Calculated properties

Crystal  Space group  System  Method  Result
MgS2  R-3m  (11-20) surface, 9.8 Å film  r2SCAN  mean distance to the closest neighbouring atom 2.227 Å; slab thickness between the outermost nuclei 7.938 Å; shortest interatomic contact 2.070 Å
La8SiBi5  #82  neutral Si self-interstitial, cell size N_atoms = 28  BEEF-vdW  mean density of states in a window of roughly ±0.4 eV centred on EF 0.850 states/eV per atom
ordered Ga0.5Al0.5P  #156  neutral Al antisite on the Ga site (site 3 of 4), cell size N_atoms = 48  r2SCAN  mean radial displacement of the defect's first coordination shell (positive outward) 0.003 Å; maximum host-atom displacement Δr_max 0.003 Å
In5PAs3Sb  Imm2  (010) surface, 8.7 Å film  r2SCAN  surface energy γ 0.5 J/m2